Simulation summary

hydroxylated monoclinic HfO2(001), with 7.6 bridging OH per nm², Hf atom (in C11H24HfN3; bonded to 3 N and 5 C, and to O of the surface) of reacted HfCp(NMe2)3 (turned into C11H24HfN3 (with H from the slab, on Hf and O)), coverage 0.95 per nm²; r2SCAN on r2SCAN+rVV10 geometries (remark: other products may be lower); ground-state Bader charge of Hf 2.38 e; Bader charge of Hf with the core hole (hole charge included) 2.32 e; adsorbate Bader electron gain in the core-hole state (overstates charge transfer) 0.26